Computed values

Crystal  Space group  Case  Theory  Remark  Result
Ga$_2$ZnO$_4$ spinel  -  -  HSE  -  lattice thermal conductivity in its best direction at 300 K by the Boltzmann equation in HSE06 23.34 W/(m K)
MgZrB2O6  No. 148  -  HSE  -  lattice thermal conductivity in its best direction at 300 K by the Boltzmann equation in HSE06 9.55 W/(m K)
CuGeAsS  R3m  temperature: 300  HSE  -  lattice thermal conductivity in its best direction at 300 K by the Boltzmann equation in HSE06 13.03 W/(m K); mean lattice thermal conductivity with one isotope of each element at 300 K by the Boltzmann equation in HSE06 12.02 W/(m K); share of the heat-carrying phonons' scattering that is by four-phonon collisions at 300 K by the Boltzmann equation in HSE06 14.9 %; free path beyond which half of the heat is carried at 300 K by the Boltzmann equation in HSE06 156.1 nm; lattice thermal conductivity along a at 300 K by the Boltzmann equation in HSE06 13.03 W/(m K); lattice thermal conductivity along b at 300 K by the Boltzmann equation in HSE06 13.03 W/(m K)
stannite-type GaZn$_2$CuSe$_4$  -  -  HSE  -  lattice thermal conductivity in its best direction at 300 K by the Boltzmann equation in HSE06 9.21 W/(m K)
Hf$_3$O$_3$N$_2$  Cmcm  -  HSE  -  lattice thermal conductivity in its best direction at 300 K by the Boltzmann equation in HSE06 18.45 W/(m K)
AlIn$_2$N$_3$  Cmc2$_1$  -  HSE  -  lattice thermal conductivity in its best direction at 300 K by the Boltzmann equation in HSE06 56.32 W/(m K)
ZrMgN$_2$  R-3m  -  HSE  -  lattice thermal conductivity in its best direction at 300 K by the Boltzmann equation in HSE06 19.39 W/(m K)
orthorhombic SnZnN$_2$  Pna2$_1$  -  HSE  -  lattice thermal conductivity in its best direction at 300 K by the Boltzmann equation in HSE06 47.72 W/(m K); rise in the lattice thermal conductivity in HSE06 at 300 K with one isotope of each element 15.1 %
GaInZnO$_4$  R3m  temperature: 300  HSE  -  lattice thermal conductivity in its best direction at 300 K by the Boltzmann equation in HSE06 25.33 W/(m K); mean lattice thermal conductivity with one isotope of each element at 300 K by the Boltzmann equation in HSE06 23.20 W/(m K); share of the heat-carrying phonons' scattering that is by four-phonon collisions at 300 K by the Boltzmann equation in HSE06 5.0 %; free path beyond which half of the heat is carried at 300 K by the Boltzmann equation in HSE06 132.5 nm; lattice thermal conductivity along a at 300 K by the Boltzmann equation in HSE06 25.33 W/(m K); lattice thermal conductivity along b at 300 K by the Boltzmann equation in HSE06 25.33 W/(m K)
Pd$_3$SrO$_6$  Cmmm  temperature: 300  HSE  -  lattice thermal conductivity in its best direction at 300 K by the Boltzmann equation in HSE06 52.09 W/(m K); mean lattice thermal conductivity with one isotope of each element at 300 K by the Boltzmann equation in HSE06 48.04 W/(m K); share of the heat-carrying phonons' scattering that is by four-phonon collisions at 300 K by the Boltzmann equation in HSE06 5.2 %; free path beyond which half of the heat is carried at 300 K by the Boltzmann equation in HSE06 205.9 nm; lattice thermal conductivity along a at 300 K by the Boltzmann equation in HSE06 42.71 W/(m K); lattice thermal conductivity along b at 300 K by the Boltzmann equation in HSE06 43.43 W/(m K)
Ga$_3$AgAs$_2$Se$_2$  P-4m2  temperature: 300  HSE  -  lattice thermal conductivity in its best direction at 300 K by the Boltzmann equation in HSE06 3.99 W/(m K); mean lattice thermal conductivity with one isotope of each element at 300 K by the Boltzmann equation in HSE06 3.22 W/(m K); share of the heat-carrying phonons' scattering that is by four-phonon collisions at 300 K by the Boltzmann equation in HSE06 18.9 %; free path beyond which half of the heat is carried at 300 K by the Boltzmann equation in HSE06 21.8 nm; lattice thermal conductivity along a at 300 K by the Boltzmann equation in HSE06 3.99 W/(m K); lattice thermal conductivity along b at 300 K by the Boltzmann equation in HSE06 3.99 W/(m K)
Ag2GaAlS4  I-4  temperature: 300  HSE  -  lattice thermal conductivity in its best direction at 300 K by the Boltzmann equation in HSE06 1.38 W/(m K); mean lattice thermal conductivity with one isotope of each element at 300 K by the Boltzmann equation in HSE06 1.30 W/(m K); share of the heat-carrying phonons' scattering that is by four-phonon collisions at 300 K by the Boltzmann equation in HSE06 28.0 %; free path beyond which half of the heat is carried at 300 K by the Boltzmann equation in HSE06 40.6 nm; lattice thermal conductivity along a at 300 K by the Boltzmann equation in HSE06 1.38 W/(m K); lattice thermal conductivity along b at 300 K by the Boltzmann equation in HSE06 1.38 W/(m K)
AlSiSe3  R-3  temperature: 300, grain: 20  HSE06+D3  -  lattice thermal conductivity in its best direction at 300 K by the Boltzmann equation in HSE06 14.20 W/(m K); mean lattice thermal conductivity with one isotope of each element at 300 K by the Boltzmann equation in HSE06 10.66 W/(m K); share of the heat-carrying phonons' scattering that is by four-phonon collisions at 300 K by the Boltzmann equation in HSE06 4.0 %; free path beyond which half of the heat is carried at 300 K by the Boltzmann equation in HSE06 65.4 nm; lattice thermal conductivity along a at 300 K by the Boltzmann equation in HSE06 14.20 W/(m K); lattice thermal conductivity along b at 300 K by the Boltzmann equation in HSE06 14.20 W/(m K)
V$_2$ScO$_6$  P2$_1$/c  temperature: 300, grain: 50  HSE  without scattering by spins  lattice thermal conductivity in its best direction at 300 K by the Boltzmann equation in HSE06 5.10 W/(m K); mean lattice thermal conductivity with one isotope of each element at 300 K by the Boltzmann equation in HSE06 4.15 W/(m K); lattice thermal conductivity along a at 300 K by the Boltzmann equation in HSE06 5.09 W/(m K); lattice thermal conductivity along b at 300 K by the Boltzmann equation in HSE06 3.92 W/(m K); lattice thermal conductivity along c at 300 K by the Boltzmann equation in HSE06 4.20 W/(m K)
In$_2$Te$_2$S  Cc  temperature: 300  HSE  -  lattice thermal conductivity in its best direction at 300 K by the Boltzmann equation in HSE06 3.17 W/(m K); mean lattice thermal conductivity with one isotope of each element at 300 K by the Boltzmann equation in HSE06 2.41 W/(m K); share of the heat-carrying phonons' scattering that is by four-phonon collisions at 300 K by the Boltzmann equation in HSE06 18.9 %; free path beyond which half of the heat is carried at 300 K by the Boltzmann equation in HSE06 71.0 nm; lattice thermal conductivity along a at 300 K by the Boltzmann equation in HSE06 2.50 W/(m K); lattice thermal conductivity along b at 300 K by the Boltzmann equation in HSE06 1.99 W/(m K)
Ba3GaN3  P63/m  -  HSE  -  lattice thermal conductivity in its best direction at 300 K by the Boltzmann equation in HSE06 3.19 W/(m K); rise in the lattice thermal conductivity in HSE06 at 300 K with one isotope of each element 0.4 %